Computed values

Formula	Space group	System	Method	Remark	Specific surface energy [J m⁻²]
HfNb2N	P4/nmm	(101) surface, 9.3 Å film	HSE06	doubtful: it includes the strain energy of another functional's geometry	2.5